1. MgPtPdAu in Pmmm, neutral Au vacancy, 32-atom cell: rev-vdW-DF2 density of states within about 0.4 eV of the Fermi level 0.608 states/eV per atom
2. L12 Ni3Sn in Pm-3m, Y substituting for Sn, 1 in 8: DFT (r2SCAN) substitution energy 0.06 eV
3. MgZnSnO₄ (magnesium zinc tin oxide) in #74, neutral O vacancy (next to 1 Mg, 2 Sn and 1 Zn), 28-atom host supercell: hybrid DFT (HSE06) computed widest gap near the Fermi level 2.132 eV, computed gap between filled and empty levels 2.132 eV
4. MnAl5 in P6322: PET-OMat-S (machine-learned potential) lowest optical phonon at the zone centre (negative if imaginary) 134.0 cm⁻¹